the reaction Hf(HBr)NBr2* → HfNBr2* + HBr* on Hf/N-terminated HfN(100)
functional: harmonic transition-state theory on optB88-vdW//rev-vdW-DF2
remark: the same calculation in rev-vdW-DF2 missed its lab check on barriers; freeing the products takes more than this barrier; a reactant or product has no intact minimum
log10 of the forward rate constant in s⁻¹ at 200 °C: 11.9
log10 of the forward rate constant in s⁻¹ at 300 °C: 11.9
log10 of the forward rate constant in s⁻¹ at 400 °C: 12.0

Ta2C in P-3m1, Pt_Ta
functional: RPBE on r2SCAN geometries
remark: not checked against measurements
heat of solution of platinum (references: bulk Pt and bulk Ta): 2.19 eV

interstitially incorporated Pd in amorphous InGaZnO4, EF at midgap
functional: DFT (r2SCAN)
remark: not checked against measurements; a learned potential made the glass
most stable charge state: 2 e

elementary step *MoF5 → *MoF4 + *F on tetragonal-phase MoSi2(110) with mixed Mo/Si termination
functional: rev-vdW-DF2
remark: this method missed its lab check; it probably has a faster way to split
activation energy from the adsorbed reactant: 0.46 eV
ETS relative to the gas-phase reactant: -3.04 eV

a Ga vacancy near the interface of SiO2 on GaN(1-100), 6.2 Å into the GaN from interface 2, at a site bonded to 4 N
functional: hybrid DFT (HSE06)
remark: one site in one model; a broken-symmetry spin state
M_tot (spin) for charge state +1: 0.00 μ_B
shortest N···N separation across the vacancy, charge state +1: 3.53 Å
Hirshfeld spin population of the most spin-polarized atom, N, charge state +1: -0.76 μ_B

I-covered Ir(100) at a coverage of 13.6 I atoms/nm², starting from the clean surface, lateral cell area of 1.18 nm²
functional: r2SCAN+rVV10
remark: a rebuilt layer, which a real surface needn't reach
mean atoms-in-molecules (AIM) charge by Bader partitioning for added I with Ir coordination number 1: -0.23 e
d(I-Ir), mean for added I bonded to 1 Ir: 2.638 Å

In-La co-doped wurtzite AlN with 4.17% In and 4.17% La on the cation sites, zero stress, single Al44In2La2N48 SQS, homogeneous polarization switching via the nonpolar h-BN-like phase
functional: DFT (r2SCAN)
remark: the same calculation in r2SCAN+rVV10 missed its lab check; real films switch at far lower fields
intrinsic coercive field for forward switching, from the steepest slope of the energy path: 33.9 MV/cm
Ec (intrinsic, max. path slope, backward): 33.6 MV/cm

protolysis of Al(CH3CH(CH3)O)(CH3)2 by N2H4 in the gas phase, giving Al(CH3CH(CH3)O)(NH2NH)(CH3) and CH4
functional: ωB97M-V//ωB97X-D3(BJ)
remark: this method missed its lab check on activation energies
Δ‡H at 298 K (singlet PES, referenced to separated reactants): 22.4 kJ/mol

amorphous HfO2 with 6.7 F per nm², surface Hf atom (bonded to 3 O and 3 F; 2.7 Å below the adsorbate-free surface's top heavy atom) beside intact adsorbed N2H4, coverage 0.84 per nm²
functional: HSE06 ΔSCF on r2SCAN+rVV10 geometries
remark: its lab check passed, but had no case like this; one small patch, and a learned potential made the glass; the surface is metastable, as it has a lower form; its calibration, in a metal, may not carry over; a bond of the surface opens; less sure for a transition metal in a compound
EB(Hf 4f7/2) (adsorbate-free surface E_vac = 0, calibrated to one experimental line): 22.80 eV

aqueous conversion of [Ti(H2PO4)(OH)(H2O)4]⁺ (octahedral, doublet, ligand bound by 1 phosphoryl O, protonated at phosphoryl O ×2) to [Ti(H2PO4)(OH)(H2O)3]⁺ (square pyramidal, doublet, ligand bound by 1 phosphoryl O, protonated at phosphoryl O ×2), balanced by liquid water; ligand, in any protonation state: phosphate
functional: PBE0-D3(BJ)/SMD//B3LYP-D4 with no outer waters
remark: not checked against measurements
Gibbs energy change under standard-state conditions at 25 °C: 12.3 kJ/mol

Ti2N in P42/mnm, dissolved Ir, rich limits set by the pure elements or spontaneous vacancies, ignoring other compounds
functional: PBEsol on r2SCAN geometries
remark: not checked against measurements; a lower, disordered structure isn't counted; this route is in doubt
activation energy for interstitial diffusion at equilibrium under Ti-rich conditions, referenced to the most stable site: 2.26 eV
activation energy for interstitial diffusion at equilibrium under N-rich conditions, referenced to the most stable site: 4.47 eV

amorphous indium-zinc oxide (1:2 In:Zn), Zn atom (neighbours O at 1.85, 1.87 and 2.02 Å; nearest metal Zn at 2.75 Å; 2.18 Å from the defect) at an O vacancy (charge +2; the missing O was bonded to 3 Zn; nearest metals Zn at 2.1 Å, Zn at 2.2 Å, Zn at 2.8 Å, Zn at 2.8 Å and Zn at 3.2 Å)
functional: DFT (r2SCAN)
remark: such values missed their lab check; a learned potential made the glass; the sign means little, as η is near 1
C_Q (e²qQ/h) of ⁶⁷Zn: 43.7 MHz
electric field gradient asymmetry parameter: 0.87